First-principles data

According to DFT-r2SCAN, W in the Σ5 (001) twist grain boundary of FCC Ir (energetically preferred site, 0.74 nm² of boundary area per solute atom) has a shortest W-Ir distance from the solute of 2.63 Å, a Bader charge of the W solute of 1.38 e and a Voronoi volume of the W solute of 14.1 Å³.